Computed values

When shortite C3Ca2Na2O9 is calculated with r²SCAN, static, by perturbation theory, the static powder SHG coefficient is 0.72 pm/V and the static SHG d_max (parallel polarizations) is 1.18 pm/V.